First-principles data

(0001)-oriented Fe2Ga3 surface (P-3m1), 4.9 Å thick film by HSEsol => net magnetic moment 0.86 μB/atom
(1 0 0)-oriented KO6Ru2Sc surface (Imm2), 8.4 Å thick film by r2SCAN => net magnetic moment 0.40 μB/atom
(11-20)-oriented CoNi2Pd surface (P-6m2), 5.1 Å thick film by HSE06 (remark: doubtful: the run may have ended in a false, metastable or unconverged electronic or spin state) => net magnetic moment 1.03 μB/atom
CoPt2 (I4/mmm), (100) surface, 5.4 Å film by PBEsol => net magnetic moment 0.90 μB/atom
GaO3V (Cmcm) by PBEsol (remark: not the ground state) => net magnetic moment 0.40 μB/atom
BrClCo2Te2 (Pmm2) by r2SCAN => net magnetic moment 0.04 μB/atom
BaAg2VS4 (I222), (010) surface, 3.5 Å film by HSE06 => net magnetic moment 0.12 μB/atom
Fe3As (P63/mmc), (10-10) surface, 13.0 Å film by PBEsol => net magnetic moment 1.62 μB/atom
(11-20)-oriented CoFeMnNi surface (P3m1), 7.3 Å thick film by BEEF-vdW (remark: doubtful) => net magnetic moment 0.98 μB/atom
MnSe8Ti4 (F-43m) by PBEsol => net magnetic moment 0.47 μB/atom
FeMnO8Ti3 (Cm) by SOGGA (remark: not the ground state) => net magnetic moment 0.69 μB/atom
(1 0 0)-oriented FeOPdTe surface (P4/nmm), 7.7 Å thick film by PBEsol => net magnetic moment 0.78 μB/atom
(0001)-oriented Fe6Ge4Zr surface (R-3m), 19.7 Å thick film by SOGGA (remark: not the ground state) => net magnetic moment 1.26 μB/atom
(0 1 0)-oriented Bi2FeHfO6 surface (P2_1/c), 6.0 Å thick film by HSE06 => net magnetic moment 0.40 μB/atom
Rh3Ni5 (Cmmm) by rMS-RPBEl (remark: doubtful) => net magnetic moment 0.69 μB/atom
(0 1 0)-oriented Fe2Pd7 surface (Fmmm), 11.3 Å thick film by HSE06 => net magnetic moment 1.06 μB/atom
(1 1 0)-oriented H6K2Mn surface (Fm-3m), 5.7 Å thick film by LDA => net magnetic moment 0.33 μB/atom
Cl6KLiMn (P312) by r²SCAN+rVV10 => net magnetic moment 0.33 μB/atom
Rb3Mn2Br7 (I4/mmm), (100) surface, 7.9 Å film by r2SCAN (remark: not the ground state) => net magnetic moment 0.83 μB/atom
(0 0 1)-oriented FePt2 surface (I4_1/amd), 11.5 Å thick film by HISS => net magnetic moment 1.32 μB/atom
CoPd3Zr2Si4 (C222) by MS-B86bl => net magnetic moment 0.13 μB/atom
(0 1 0)-oriented Co4Ni surface (Immm), 7.0 Å thick film by TM => net magnetic moment 1.54 μB/atom
HfTiV2O8, (100) film, about 10 Å thick (on the ordered crystal's own axes) by HSE06 => net magnetic moment 0.17 μB/atom
MnFe3 (P63/mmc) by r2SCAN => net magnetic moment 3.08 μB/atom
Na3HoCl6 (P21/c) by MS-B86bl => net magnetic moment 0.40 μB/atom
RbMgCrF6 (P312), (11-20) surface, 5.2 Å film by PBEsol => net magnetic moment 0.33 μB/atom
(1 0 0)-oriented Fe2GePY surface (I4mm), 7.7 Å thick film by r2SCAN => net magnetic moment 0.89 μB/atom
Co4Rh4W (Cm) by PBEsol => net magnetic moment 0.61 μB/atom
ScFeSi (P4/nmm), (100) surface, 9.7 Å film by PBEsol => net magnetic moment 0.19 μB/atom
(0 1 0)-oriented O4TaTi surface (P2/c), 16.9 Å thick film by r²SCAN+D3(BJ)-ATM => net magnetic moment 0.17 μB/atom
AuHgNi10 (C2/m) by AM05 => net magnetic moment 0.40 μB/atom
sodium manganese trichloride (NaMnCl3) (R-3), (10-11) surface, 21.6 Å thick film by r²SCAN+rVV10 => net magnetic moment 1.00 μB/atom